Simulation summary

[binary-encounter-Bethe (BEB) theory on Hartree-Fock orbitals with an ωB97M-V threshold] gaseous Cr(CO)4(NMe3), name: tetracarbonyl(trimethylamine)chromium (remark: not checked against measurements; its ionization threshold is unsure): σ_ion (total, electron impact, 50 eV) = 20.8 Å², σ_ion (total, electron impact, 70 eV) = 23.3 Å², σ_ion (total, electron impact, 100 eV) = 23.8 Å², σ_ion (total, electron impact, 200 eV) = 20.3 Å², σ_ion (total, electron impact, 500 eV) = 12.6 Å², σ_ion (total, electron impact, 1000 eV) = 7.82 Å²